Task: estimate the DFT-PBEsol result for rock-salt stannous selenide (No. 225) (-4.5% uniaxial strain along [111], other dimensions held) (remark: without LO-TO splitting).
Answer: highest zone-center phonon 80 cm-1

Q: What does PET-MAD-S 1.6 (machine-learned potential) give for Ti4HfRu (P4/mmm) (remark: without LO-TO splitting)?
A: The highest zone-center phonon is 295 cm-1.

Task: estimate the DFT-HSE06 result for Ba4Zn (I4/m) (remark: without LO-TO splitting).
Answer: highest zone-center phonon 93 cm-1

Q: What does PET-OMAD-S (machine-learned potential) give for Ti3Ir2Pt (P4/mmm) (+2.4% biaxial strain in the (001) plane) (remark: without LO-TO splitting)?
A: The highest zone-center phonon is 288 cm-1.

Task: estimate the DFT-HSE06 result for Y3ZnCu2 (P4/mmm) (remark: without LO-TO splitting).
Answer: highest zone-center phonon 160 cm-1

Q: What does PET-MAD-S 1.6 (machine-learned potential) give for tetragonal K₂NaI₃ (No. 139) (remark: without LO-TO splitting)?
A: The highest zone-center phonon is 124 cm-1.

Q: What does DFT-PBEsol give for rhombohedral BiBa₂SbO₆ (No. 148) (+2% biaxial strain in the (0001) plane, other dimensions held) (remark: without LO-TO splitting)?
A: The highest zone-center phonon is 616 cm-1.

Q: What does PET-OMat-S (machine-learned potential) give for tetragonal Ni₃Zr₅ (No. 123) (on the lattice of Ti5Ni3) (remark: without LO-TO splitting)?
A: The highest zone-center phonon is 290 cm-1.

Task: estimate the SevenNet-0 (machine-learned potential) result for orthorhombic Sc₂Se₃ (scandium sesquiselenide) (No. 62) (+4.5% biaxial strain in the (001) plane, other dimensions held) (remark: without LO-TO splitting).
Answer: highest zone-center phonon 233 cm-1

Task: estimate the PET-OMat-S (machine-learned potential) result for rhombohedral In₇P₂As₃Sb₂ (No. 160) (-0.75% uniaxial strain along [1-100]) (remark: without LO-TO splitting).
Answer: highest zone-center phonon 292 cm-1

Q: What does DFT-PBEsol give for tetragonal Yb₄Sb₂O (No. 139) (on the lattice of Eu4Sb2O) (remark: without LO-TO splitting)?
A: The highest zone-center phonon is 263 cm-1.

Task: estimate the MACE-MPA-0 (machine-learned potential) result for cubic GaIr₂Zn (No. 225) (remark: without LO-TO splitting).
Answer: highest zone-center phonon 199 cm-1

Q: What does DFT-PBEsol give for tetragonal InPt₂Mg (No. 139) (+1.5% biaxial strain in the (001) plane) (remark: without LO-TO splitting)?
A: The highest zone-center phonon is 279 cm-1.

Q: What does DFT-PBEsol give for rhombohedral CsPS₂ (No. 166) (remark: without LO-TO splitting)?
A: The highest zone-center phonon is 345 cm-1.

Q: What does DFT-r2SCAN give for orthorhombic Cu₃Nb₂ (No. 71) (on the lattice of Nb2Pd3) (remark: without LO-TO splitting)?
A: The highest zone-center phonon is 182 cm-1.

Q: What does PET-OMAD-S (machine-learned potential) give for damiaoite (In₂Pt) (-1.2% biaxial strain in the (111) plane) (remark: without LO-TO splitting)?
A: The highest zone-center phonon is 142 cm-1.

Q: What does DFT-HSE06 give for orthorhombic Mo₃Ta (No. 71) (+3% shear strain between [010] and [001]) (remark: without LO-TO splitting)?
A: The highest zone-center phonon is 273 cm-1.

Task: estimate the HSEsol result for ZrNb2Si2C5 (P3m1) (remark: without LO-TO splitting).
Answer: highest zone-center phonon 800 cm-1

Q: What does DFT-PBEsol give for brownmillerite-type In₂Sr₂O₅ (+1.6% uniaxial strain along [100], other dimensions held) (remark: without LO-TO splitting)?
A: The highest zone-center phonon is 663 cm-1.

Q: What does DFT-PBEsol give for tetragonal CuPdAsO (No. 129) (remark: without LO-TO splitting)?
A: The highest zone-center phonon is 516 cm-1.

Task: estimate the vdW-DF-cx result for TlCdFBr2 (P21/m) (remark: without LO-TO splitting).
Answer: highest zone-center phonon 326 cm-1

Q: What does SOGGA give for rhombohedral Sc₂SeO (No. 166) (remark: without LO-TO splitting)?
A: The highest zone-center phonon is 396 cm-1.

Task: estimate the DFT-PBEsol result for rhombohedral YCsSeTe (No. 160) (remark: without LO-TO splitting).
Answer: highest zone-center phonon 190 cm-1

Task: estimate the DFT-r2SCAN result for tetragonal Zn₂CdMgS₄ (No. 121) (+1.5% uniaxial strain along [110], other dimensions held) (remark: without LO-TO splitting).
Answer: highest zone-center phonon 362 cm-1